DFT results

| crystal | symmetry | case | functional | result |
|---|---|---|---|---|
| In3AlO6 | R3 | neutral missing Al atom (VAl), 40-atom simulation cell, with respect to the elemental phases | MACE-MPA-0 (machine-learned potential) | E_f 10.75 eV |
| In3GaTeSe3 | Cm | - | PBE+D3(BJ) | directional harmonic mean hole mass ⟨1/m_h*⟩⁻¹ 0.118 m_0 |